First-principles data

TiW2NbSe8 in P-6m2, Ta substituting for W, 1 in 8 by r2SCAN+rVV10 (remark: doubtful: the cells may differ in a second way, such as a distortion that only some of them made, so their differences needn't come from the stated change) → D(E) averaged from about 0.4 eV below to about 0.4 eV above EF 0.392 states/eV per atom
2H-NbS₂, La substituting for Nb (LaNb), substitution level 1/8 by MS-B86bl → D(E) averaged from about 0.4 eV below to about 0.4 eV above EF 0.573 states/eV per atom
triclinic YNiZn₁₁ in P-1, No. 2 by HISS → D(E) averaged from about 0.4 eV below to about 0.4 eV above EF 0.286 states/eV per atom
tetragonal Ca₃ScAu₄ in P4/mmm, No. 123 by r2SCAN+SOC → D(E) averaged from about 0.4 eV below to about 0.4 eV above EF 0.531 states/eV per atom
trigonal ordered Hf₀.₅Zr₀.₅Sb₀.₅As₀.₅ in P-3m1, No. 164 by DFT-PBEsol → D(E) averaged from about 0.4 eV below to about 0.4 eV above EF 0.292 states/eV per atom
trigonal Ta₂CN in P-3m1, No. 164 by vdW-DF3-opt2 → D(E) averaged from about 0.4 eV below to about 0.4 eV above EF 0.452 states/eV per atom
LaY2In9 in P4/mmm by r2SCAN+SOC → D(E) averaged from about 0.4 eV below to about 0.4 eV above EF 0.422 states/eV per atom
trigonal IrSn in P-3m1, No. 164, Mo substituting for Sn (MoSn), substitution level 1/18 by optB88-vdW → D(E) averaged from about 0.4 eV below to about 0.4 eV above EF 0.432 states/eV per atom
tetragonal PdNiGe in P4/nmm, No. 129, Mg substituting for Ni (MgNi), substitution level 1/8 by DFT-HSE06 → D(E) averaged from about 0.4 eV below to about 0.4 eV above EF 0.300 states/eV per atom
triclinic CoNiV₄Se₈ in P-1, No. 2 by DFT-r2SCAN (remark: doubtful: the average over energy may be far from the value at the Fermi level itself, and can even change the other way) → D(E) averaged from about 0.4 eV below to about 0.4 eV above EF 0.701 states/eV per atom
monoclinic La₄Pd₄Zn₃Sn in Pm, No. 6 by SOGGA → D(E) averaged from about 0.4 eV below to about 0.4 eV above EF 0.580 states/eV per atom
tetragonal Nb₃MoNi₂Cu₂ in P4mm, No. 99 by HISS → D(E) averaged from about 0.4 eV below to about 0.4 eV above EF 0.610 states/eV per atom